| Crystal | Space group | Case | Functional | Remark | Result |
|---|---|---|---|---|---|
| hexagonal HfNb2AlC2 | P6_3/mmc | neutral missing Hf atom, 48-atom supercell | r2SCAN | - | density of states within about 0.4 eV of the Fermi energy 0.284 states/eV per atom |
| scheelite-type barium molybdate(VI) | I4_1/a | Fe atom occupying a Mo lattice site, 1/4 substitution | PBEsol+U | - | total magnetization of the cell 1.999 Bohr magnetons; max. atomic spin moment ms 1.563 Bohr magnetons |
| Y3Cu4Si2 | C2/m | - | r²SCAN+SOC | - | density of states within about 0.2 eV of the Fermi energy 0.383 states/eV per atom |
| monoclinic Ga6Al2P3As5 | Pm | neutral Al on the P site (site 1 of 3), 32-atom supercell | r2SCAN | doubtful: the moment doesn't fit the electron count, so bands are partly filled on this k-mesh | total magnetization of the cell 0.593 Bohr magnetons; max. atomic spin moment ms 0.087 Bohr magnetons |
| wurtzite-stannite Ag2ZnGeS4(010) slab | - | 13.9-Å-thick slab | HSE06 | - | electron affinity (EA) 3.78 eV |
| Ni4Zn | R-3m | - | SOGGA11 | - | density of states within about 0.4 eV of the Fermi energy 1.381 states/eV per atom; degree of spin polarisation around EF -36.00 %; max. atomic spin moment ms 0.533 Bohr magnetons |
| NbMoAlC | P63mc | neutral Al-on-Nb antisite, 32-atom cell, from the pure elements | PET-MAD-S 1.6 (machine-learned potential) | - | E_form 1.25 eV |
| tetragonal rutile vanadium(IV) oxide | - | - | PBEsol+DMFT | - | largest lasting magnetic moment of any d shell in the paramagnetic regime 0.646 Bohr magnetons; largest instantaneous d-electron local moment 1.573 Bohr magnetons; mass enhancement m*/m 2.042 |
| rhombohedral SrTiSb2(11-20) slab | R-3m | 4.1-Å-thick slab | PBEsol | - | VBM depth below vacuum 4.21 eV |
| orthorhombic RbCa2Cl5 | Immm | neutral Cu interstitial, 32-atom host supercell, chemical potentials taken from the elemental phases | HSE06 | - | E_form 3.33 eV |
| orthorhombic MgZrRh(001) slab | Pnma | 8.2-Å-thick slab | PBEsol | - | surface energy per unit area 1.84 J m-2 |
| orthorhombic BiSb5Te8 | Immm | - | r2SCAN | - | crystal density 6.408 g/cm^3; mean nearest-neighbour (NN) spacing 3.088 angstrom; average distance between Bi and its 6 nearest neighbours 3.153 angstrom; average distance between Sb and its 6 nearest neighbours 3.100 angstrom |